Computed values

crystal & symmetry & theory & remark & energy of mixing from LiCa4B3N6 and LiMg4B3N6 in the Im-3m structure [meV/atom] \\
\hline
LiCaMg3B3N6 & R-3m & LDA & doubtful: it includes the strain energy of another functional's geometry & -33.27 \\